Simulation summary

HCHO(ad) → CH2(ad) + O(ad) on Cp/Ru(0001) (Cp precoverage 1.9 × 10¹⁴ cm⁻²) (surface cell area 1.59 nm²) was studied in rev-vdW-DF2 (remark: this method missed its lab check on clean surfaces' barriers; any barrier to entering the layer is left out), where its TS energy vs. gas-phase reactant equals -0.50 eV.
Within RPBE//rev-vdW-DF2, the conversion of surface-bound HCOOH to surface-bound COOH and one H adatom on Mo(110) with acac preadsorbed at an areal density of 2.3 nm⁻² (1.75 nm² cell, acac: acetylacetonate) (remark: the layer has a lower arrangement that the search missed; any barrier to entering the layer is left out; the saddle is mainly another motion than the bond's breaking) is found to have a TS energy vs. gas-phase reactant of 0.15 eV.